First-principles data

Crystal; Theory; Remark; Result
film of ZrC (100) (Fm-3m) on ZnSe (110) (F-43m); r2SCAN+rVV10; this method failed a lab check: work of separation; W_sep 0.768 J/m²
P4/nmm SnO(001) on I-42d CuBSe2(101); r2SCAN+rVV10; -; "W_sep 0.559 J/m²; shortest interfacial contact distance 2.44 Å; interface dipole -0.547 eV"
film of Rb2HgO2 (001) (I4/mmm) on CoAl2O4 (100) (Fd-3m); r2SCAN+rVV10; -; "shortest interfacial contact distance 1.84 Å; interface dipole -4.74 eV"
HgF2 (110) (Fm-3m) grown on CaSnO3 (010) (Pnma), coincidence cell 4; r2SCAN+rVV10 with HSE06 band edges; -; "band offset VBM(film) − VBM(substrate) -0.847 eV; band offset CBM(film) − CBM(substrate) -2.57 eV"